Calculated properties

Crystal	Symmetry	System	Functional	Remark	net magnetization [μ_B/atom]
CoNi4	I4/m	(100) surface, 8.2 Å film	r²SCAN	-	0.99
VSnPtSe6	Cm	sheet, 1 layer	r2SCAN+D3(BJ)	-	0.11
CuMnBiSe3	P2_1/m	(100) surface, 15.1 Å film	HISS	not the ground state	0.83
CrAg8	I4/mmm	(001) surface, 8.1 Å film	DFT-LDA	-	0.51